Formula	Space group	System	Theory	Remark	Result
wurtzite AlN	P63mc	N self-interstitial complexed with Sc substituting for Al (N_i–Sc_Al), charge -1, atom: Sc with 5 N at 2.05 to 2.11 Å, part of the defect	r²SCAN ΔSCF	such values missed their lab check, which had only other elements	core-level Sc 2p binding-energy shift (relative to Sc on Al's site at charge 0) -1.30 eV; initial-state part of the Sc 2p shift (relative to Sc on Al's site at charge 0) -1.23 eV; final-state (screening) part of the Sc 2p shift (relative to Sc on Al's site at charge 0) -0.07 eV
periclase (MgO)	-	vacant Mg site complexed with Sc substituting for Mg (Va_Mg–Sc_Mg), charge -1, atom: Sc with 6 O at 2.03 to 2.19 Å, part of the defect	HSE06 ΔSCF on r²SCAN geometries	such values missed their lab check, which had only other elements	core-level Sc 2p binding-energy shift (relative to Sc on Mg's site at charge +1) -0.93 eV
HfZrO4 (hafnium zirconium oxide)	Pc	Sc substituting for Hf complexed with Sc substituting for Hf (Sc_Hf–Sc_Hf), polar orthorhombic phase, Hf and Zr in alternate (001) planes, charge 0, atom: Sc with 7 O at 2.02 to 2.26 Å, part of the defect	r²SCAN ΔSCF	such values missed their lab check, which had only other elements	core-level Sc 2p binding-energy shift (relative to Sc on Hf's site at charge -1) -0.03 eV; initial-state part of the Sc 2p shift (relative to Sc on Hf's site at charge -1) -0.07 eV; final-state (screening) part of the Sc 2p shift (relative to Sc on Hf's site at charge -1) 0.04 eV